Computed values

Crystal & Symmetry & System & Method & Remark & Surface energy [J/m²] & experimental value \\
\hline
hcp aluminum & P6$_{3}$/mmc, #194 & (10$\bar{1}$0) slab, d$_{slab}$ = 4.9 Å & r²SCAN & - & 0.81 & Al (fcc, Fm-3m): mean surface energy = 1.169 J/m² (polycrystal, ultrasonic measurement) \\
titanium monosilicide (TiSi) & Cmmm, #65 & (100) slab, d$_{slab}$ = 14.5 Å & BLYP & doubtful: it includes the strain energy of another functional's geometry & 0.94 & - \\
Cd$_{2}$P$_{3}$I & C2/c, #15 & (001) slab, d$_{slab}$ = 3.7 Å & r²SCAN & - & 0.42 & - \\
MgZr & R$\bar{3}$m, #166 & (11$\bar{2}$0) slab, d$_{slab}$ = 9.1 Å & PET-OMat-S (machine-learned potential) & - & 1.24 & - \\
β-antimony tetroxide & - & (001) slab, d$_{slab}$ = 6.5 Å & MACE-MPA-0 (machine-learned potential) & - & 1.22 & - \\
Si$_{4}$C$_{3}$Ge & Cm, #8 & (010) slab, d$_{slab}$ = 6.4 Å & revPBE & doubtful: it includes the strain energy of another functional's geometry & 0.89 & - \\
Pb$_{3}$STe$_{2}$ & P$\bar{3}$m1, #164 & (10$\bar{1}$0) slab, d$_{slab}$ = 11.7 Å & PBEsol & doubtful: it includes the strain energy of another functional's geometry & 0.44 & - \\
zinc-blende cadmium selenide & - & (110) slab, d$_{slab}$ = 8.7 Å & LDA & - & 0.48 & - \\